Computed values

Within rev-vdW-DF2, Mo(cyclo-CCHCHCHCH)* → Mo* + cyclo-CCHCHCHCH* on Mo(321) is found to have a breaking Mo-C bond distance at the TS of 2.69 angstrom, a ν_imag of the transition state (magnitude, slab frozen) of 63 cm-1, a net adsorbate charge at the transition state from Bader analysis of -0.82 e and a zero-point energy correction to the forward activation energy of 0.10 eV.